Calculations on MgPtGa (P6_3/mmc, hexagonal) with WC (remark: doubtful: it includes the strain energy of another functional's geometry) yield a formation energy of -0.71 eV atom⁻¹. Calculations on Li3N (Pm-3m) with HSE06 yield a formation energy of -0.40 eV atom⁻¹. As measured, Li3N (P6/mmm) has a formation enthalpy of -164.56 kJ/mol (298 K). Calculations on MgTiO3 (R32, rhombohedral) (ordering with R32 symmetry, 12% of pairs unlike) with MACE-MPA-0 (machine-learned potential) yield a formation energy of -2.94 eV atom⁻¹. When MgTiO3 (R-3) is measured, the formation enthalpy is -1576.2 kJ/mol. With rVV10, we obtain for C3H5I5NNb (Pna2_1, orthorhombic) a formation energy of -0.42 eV atom⁻¹. With PET-OMAD-S (machine-learned potential), we obtain for SrCaAu2Ga2 (P-3m1, trigonal) a formation energy of -0.68 eV atom⁻¹. Calculations on TiMoGe2Si2 (F222) with optB88-vdW yield a formation energy of -0.19 eV atom⁻¹. With PET-MAD-S 1.6+D3(BJ) (machine-learned potential), we obtain for C2H8ClN (C2/m) a formation energy of -0.35 eV atom⁻¹. Calculations on Ti3Ru2Fe (P4/mmm, tetragonal) with r2SCAN yield a formation energy of -0.63 eV atom⁻¹. With r2SCAN+rVV10, we obtain for PbH3BCl5NSi (P21/m) a formation energy of -0.70 eV atom⁻¹. With PBEsol, we obtain for Ti3Co3RuAl (C222_1, orthorhombic) a formation energy of -0.57 eV atom⁻¹. Calculations on Zr2CrMnCo2 (Cmcm, orthorhombic) with r2SCAN (remark: doubtful: it relaxed to a cell whose proportions differ from the given one's by over 8%) yield a formation energy of -0.13 eV atom⁻¹. Calculations on TiPtSi (P6_3mc, hexagonal) with PBEsol yield a formation energy of -0.99 eV atom⁻¹. With r2SCAN, we obtain for Y2Sc6SbAs7 (Imm2, orthorhombic) a formation energy of -1.57 eV atom⁻¹. Calculations on ZnPt4Ni2Pd2 (Imm2, orthorhombic) with PBEsol yield a formation energy of -0.15 eV atom⁻¹. Calculations on Zr2HfRh3 (Immm, orthorhombic) with r2SCAN yield a formation energy of -0.94 eV atom⁻¹. With PBEsol, we obtain for Zr2NiPt (Pmc21) a formation energy of -0.77 eV atom⁻¹. Calculations on Cs2CdSnTeSe3 (Cmc2_1, orthorhombic) with r2SCAN yield a formation energy of -0.96 eV atom⁻¹. Calculations on ZnP2 (R3m, rhombohedral) with r2SCAN+rVV10 yield a formation energy of 0.19 eV atom⁻¹. Experiment gives ZnP2 (phase not stated) a formation enthalpy of -101.7 kJ/mol (298 K). Calculations on Pd4Ni (R-3m) (spins ferromagnetic) with r2SCAN yield a formation energy of -0.02 eV atom⁻¹. With r2SCAN, we obtain for Sr2CaCoS6 (P2_1/c, monoclinic) a formation energy of -1.39 eV atom⁻¹. Calculations on Re3Pt (Pm-3m, cubic) with LDA yield a formation energy of -0.08 eV atom⁻¹. Calculations on CoMgGe (P4/nmm, tetragonal) with PBEsol yield a formation energy of -0.33 eV atom⁻¹. With WC, we obtain for BaW2O6 (P-31m) (remark: doubtful: it includes the strain energy of another functional's geometry) a formation energy of -2.29 eV atom⁻¹. With r2SCAN, we obtain for TaMoIr6 (P-6m2, hexagonal) a formation energy of -0.55 eV atom⁻¹. With HSE06, we obtain for WCr4Al (F-43m, cubic) a formation energy of 0.67 eV atom⁻¹. With PBEsol, we obtain for AgSnSb (P3m1) a formation energy of 0.08 eV atom⁻¹. Calculations on CrFe2AuN (P4/mmm, tetragonal) with PBEsol yield a formation energy of -0.16 eV atom⁻¹. Calculations on PbZn4Te5 (I-4m2, tetragonal) with PBEsol yield a formation energy of -0.30 eV atom⁻¹. With PBEsol+SOC, we obtain for Ge9Si2C (P3m1, trigonal) (remark: doubtful: it includes the strain energy of another functional's geometry) a formation energy of 0.26 eV atom⁻¹. Calculations on SrCaOsH6 (F-43m, cubic) with PBEsol yield a formation energy of -0.63 eV atom⁻¹. With r2SCAN, we obtain for Mg2Zn2S3Te (R3m, rhombohedral) a formation energy of -1.08 eV atom⁻¹. Calculations on In3Al3S2Te4 (Cm, monoclinic) with r2SCAN+D3(BJ) yield a formation energy of -0.53 eV atom⁻¹.